Simulation summary

Calculations on In$_2$AsP (space group P-4m2) with PBE0 yield a computed band gap of 1.27 eV. Calculations on TaNbC$_2$ (space group P-6m2) with PBE yield a DOS within ~0.2 eV of E$_F$ of 0.845 states/eV per atom, an avg. Fermi velocity v$_F$ of 3.438 10⁵ m/s, a polycrystalline shear modulus in the Voigt-Reuss-Hill approximation of 116.9 GPa, an aggregate Young's modulus Y (VRH) of 307.9 GPa, a single-crystal elastic constant C11 of 482.2 GPa and a single-crystal elastic constant C12 of 165.1 GPa. With PBE, we obtain for a 2D sheet of BiSbSeTe$_2$ a CBM depth below vacuum of 4.49 eV. With LDA, we obtain for CuGaSn$_2$O$_6$ (space group Pmm2) a DOS within ~0.2 eV of E$_F$ of 0.179 states/eV per atom, a largest atomic spin magnetic moment of 0.001 μ_B and a spin polarization around the Fermi energy of -39.79 %. With LDA, we obtain for L12 Pt$_3$Zn a DOS within ~0.2 eV of E$_F$ of 0.972 states/eV per atom and an avg. Fermi velocity v$_F$ of 3.817 10⁵ m/s. With PBE, we obtain for zirconium titanate (ZrTiO$_4$) (space group Cmmm) (under biaxial strain of +1% in the (001) plane) (remark: doubtful) an average electron effective mass of 0.93 m_0. With rev-vdW-DF2, we obtain for Mo$_4$Se$_3$Te$_5$ (space group P3m1) (remark: doubtful) a cell parameter along the c axis of 27.29 angstrom. With HSE06, we obtain for tetragonal zirconium(IV) oxide a computed smallest valence-to-conduction band gap at the same k-point of 5.814 eV. Measurements on ZrO2 (tetragonal, P42/nmc) find a smallest direct gap of 5.87 eV (film, nanostructure, 5 nm layers in Al2O3 nanolaminate, Al2O3 absorption subtracted, optical transmission and reflection). With MACE-MPA-0 (machine-learned potential), we obtain for HfZr$_2$NbN$_4$ (space group R3m) (under uniaxial strain of -1.5% in the [0001] direction) an energy relative to the unstrained structure of 2.054 meV atom⁻¹ and a longitudinal stress in uniaxial tension (+) or compression (−) of -3.696 GPa. Calculations on a 2D sheet of WMoS$_2$Te$_2$ with HSE06 yield a computed smallest valence-to-conduction band gap at the same k-point of 1.881 eV. With PBE, we obtain for HfZrTi$_2$Si$_4$ (space group Pm) a DOS within ~0.2 eV of E$_F$ of 0.300 states/eV per atom. With HSE06@PBE, we obtain for Cs2Ge2Cl3I3 (space group P-4m2) (on the lattice of Cs2Sn2Cl3I3) a computed smallest valence-to-conduction band gap at the same k-point of 1.511 eV. With PBEsol, we obtain for ScGa$_3$N$_4$ (space group Pm-3m) (under biaxial strain of +1% in the (110) plane) (remark: without LO-TO splitting) a highest phonon wavenumber at q = 0 (without LO–TO splitting) of 574 cm⁻¹. Calculations on TaGaP (space group P-62m) (under uniaxial strain of +0.5% in the [0001] direction) with PBEsol yield a DOS within ~0.2 eV of E$_F$ of 0.466 states/eV per atom, an energy relative to the unstrained structure of 0.104 meV atom⁻¹ and a longitudinal stress in uniaxial tension (+) or compression (−) of 0.575 GPa. With PET-OMAD-S (machine-learned potential), we obtain for NaBaTiBiO6 (space group F-43m) (+1% uniaxial strain along [001]) an energy relative to the unstrained structure of 0.927 meV atom⁻¹ and a longitudinal stress in uniaxial tension (+) or compression (−) of 2.246 GPa. With PBE, we obtain for NbW$_3$CN$_3$ (space group Cm) ((001) in-plane biaxial strain of +3%, no out-of-plane cell relaxation) a DOS within ~0.2 eV of E$_F$ of 0.401 states/eV per atom, an energy relative to the unstrained structure of 48.75 meV atom⁻¹ and a mean in-plane stress σ$_∥$ (positive = tensile) of 23.91 GPa.